Calculated properties

DFT (r2SCAN) run on amorphous Fe67B28Hf5 (remark: a learned potential made the glass; this method failed its lab check) finished: phonon thermal conductivity at room temperature = 0.74 W/(m K)
DFT (r2SCAN) run on amorphous Co62B22Zr16 (remark: a learned potential made the glass; this method failed its lab check) finished: phonon thermal conductivity at room temperature = 0.75 W/(m K)